Simulation summary

With DFT-r2SCAN, we obtain for Zr<sub>2</sub>Nb<sub>3</sub>MoB<sub>12</sub> in P6/mmm a net magnetic moment of 0.0 μB per atom.